According to r²SCAN ΔSCF on r²SCAN+rVV10 geometries, a C atom (in C4H13N2Si; bonded to 3 H and N; one of 4 alike) of the adsorbed product of the step O-H* + SiH(NMe2)3 → O-SiH(NMe2)2* + HNMe2 on hydroxylated monoclinic ZrO2 (-111) facet with 4.5 μ-OH groups per nm² (coverage 0.75 per nm²) (remark: not checked against measurements; the product may have lower forms) has a C 1s BE shift relative to C coordinated to 3 H and one N in tris(dimethylamino)silane (TDMAS) vapor of -0.30 eV, an initial-state contribution to the C 1s core-level shift relative to C bonded to 3 H and N in gas-phase SiH(NMe2)3 of 0.67 eV and a final-state (screening) part of the C 1s shift relative to C bonded to 3 H and N in gaseous SiH(NMe2)3 of -0.97 eV.
According to r²SCAN ΔSCF on r²SCAN+rVV10 geometries, a C atom (bonded to 3 H and N; C-N 1.47 Å; one of 3 alike) of intact adsorbed Hf(NEtMe)4 on (2×2)-O_hcp/Ru(0001) at θ_O = 0.25 (coverage 0.57 per nm²) (remark: not checked against measurements) has a core-level C 1s binding-energy shift (relative to C bonded to 3 H and N in gaseous Hf(NEtMe)4, a mean over 4 such atoms, after adding the adsorbate-free surface's work function) of -0.45 eV, an initial-state part of the C 1s shift (relative to C bonded to 3 H and N in gaseous Hf(NEtMe)4, a mean over 4 such atoms, after adding the adsorbate-free surface's work function) of 1.46 eV and a final-state (screening) part of the C 1s shift (relative to C bonded to 3 H and N in gaseous Hf(NEtMe)4, a mean over 4 such atoms, after adding the adsorbate-free surface's work function) of -1.91 eV.